DFT results

At the r2SCAN meta-GGA level, an O atom (bonded to 1 In and 3 Zn; 3.41 Å from the defect) at interstitial H (charge -1; as a hydroxyl; nearest metals Zn at 2.2 Å, Zn at 2.4 Å, Zn at 2.4 Å, Zn at 2.4 Å and Zn at 2.4 Å) in non-crystalline In-Zn oxide of metal composition In:Zn = 1:3 (remark: such values missed their lab check; a learned potential made the glass; it may ionize in a larger cell; metals trap two of the electrons, and in HSE06 such forms are almost never as stable as charge +1) shows a quadrupole coupling C_Q of ¹⁷O of 2.31 MHz and a field-gradient asymmetry η of 0.35.
According to r2SCAN meta-GGA, an O atom (bonded to 2 In and 2 Zn at 2.00 to 2.25 Å) in non-crystalline InGaZnO$_{4}$ formed by cooling at 3 kelvin per picosecond (quenched, defect-free, sample ID 4) (remark: such values missed their lab check; a learned potential made the glass) has a quadrupole coupling C_Q of ¹⁷O of 1.85 MHz and a field-gradient asymmetry η of 0.70.
According to LAK on r²SCAN geometries, an O atom (bonded to 3 In and 1 Zn; 2.88 Å from the defect) at an O vacancy holding one H (charge +1; as H on metal; the missing O was bonded to 3 In; nearest metals In at 2.0 Å, In at 2.1 Å, In at 2.8 Å, In at 3.3 Å and In at 3.7 Å) in non-crystalline In-Zn oxide of metal composition In:Zn = 2:1 (remark: such values missed their lab check; a learned potential made the glass) has a quadrupole coupling C_Q of ¹⁷O of -1.69 MHz.
According to r2SCAN meta-GGA, an O atom (bonded to 3 Ga; 3.22 Å from the defect) at an O vacancy (charge +2; the missing O was bonded to 1 In, 2 Ga and 1 Zn; nearest metals Ga at 2.4 Å, Zn at 2.5 Å, In at 2.5 Å, Ga at 2.8 Å and Ga at 3.6 Å) in amorphous In-Ga-Zn oxide (In:Ga:Zn = 1:2:1) (remark: such values missed their lab check; a learned potential made the glass) has a quadrupole coupling C_Q of ¹⁷O of 3.39 MHz and a field-gradient asymmetry η of 0.76.
At the r2SCAN meta-GGA level, an O atom (bonded to 4 In; 3.24 Å from the defect) at interstitial H (charge -1; as a hydroxyl; nearest metals In at 2.6 Å, In at 2.7 Å, In at 2.8 Å, In at 2.8 Å and In at 3.1 Å) in glassy In$_{2}$O$_{3}$ (remark: such values missed their lab check; a learned potential made the glass; it may ionize in a larger cell; metals trap two of the electrons, and in HSE06 such forms are almost never as stable as charge +1; includes a lasting rearrangement of the glass) shows a quadrupole coupling C_Q of ¹⁷O of -1.68 MHz and a field-gradient asymmetry η of 0.43.
According to LAK on r²SCAN geometries, an O atom (bonded to 2 In and 2 Zn at 1.95 to 2.21 Å) in non-crystalline In-Zn oxide of metal composition In:Zn = 1:1 (quenched, defect-free, sample ID 1) (remark: such values missed their lab check; a learned potential made the glass) has a quadrupole coupling C_Q of ¹⁷O of 1.13 MHz.
At the r2SCAN meta-GGA level, an O atom (bonded to 1 In and 2 Ga; 3.21 Å from the defect) at interstitial H (charge +1; as a hydroxyl; nearest metals Ga at 2.5 Å, Zn at 2.6 Å, In at 2.7 Å, Zn at 2.8 Å and In at 3.0 Å) in non-crystalline In–Ga–Zn oxide with [In]:[Ga]:[Zn] = 2:1:1 (remark: such values missed their lab check; a learned potential made the glass; includes a lasting rearrangement of the glass) shows a quadrupole coupling C_Q of ¹⁷O of 5.95 MHz and a field-gradient asymmetry η of 0.60.
According to r2SCAN meta-GGA, an O atom (bonded to 3 In and 1 Zn; 3.74 Å from the defect) at an O vacancy (charge +2; the missing O was bonded to 3 In and 1 Zn; nearest metals In at 2.5 Å, In at 2.5 Å, In at 2.6 Å, Zn at 2.7 Å and In at 3.3 Å) in amorphous In-Ga-Zn oxide (In:Ga:Zn = 10:1:1) (remark: such values missed their lab check; a learned potential made the glass) has a quadrupole coupling C_Q of ¹⁷O of -1.11 MHz and a field-gradient asymmetry η of 0.68.